DFT results

TiV3 in Cmcm by PET-OMat-S (machine-learned potential) → enthalpy of formation 0.06 eV atom⁻¹
GaSc2Al2N5 in C2 by DFT (LDA) → electron effective mass 1.15 m_e
Mg4Hg2TeS5 in P1 by DFT-r2SCAN → mean atomic volume 25.3 Å^3/atom
MgCu5 in P-62m by EAM (force field) → G_Hill 19.62 GPa, modulus of elasticity (Hill average) 55.37 GPa, stiffness matrix element C11 107.2 GPa, stiffness matrix element C12 88.55 GPa, stiffness matrix element C13 94.50 GPa, stiffness matrix element C33 215.7 GPa
PbO in P213 by DFT (LDA) → computed band-gap energy 2.17 eV [expt.: PbO (phase not stated): band gap = 2.8 eV]
HfSH2 in R3m by HSE12s → computed direct band gap 1.200 eV
Ta3VRh4 in I4/mmm by r²SCAN+rVV10 → computed band-gap energy 0.00 eV
Sc3Te in Cmcm by PET-OMAD-S (machine-learned potential) → enthalpy of formation -0.68 eV atom⁻¹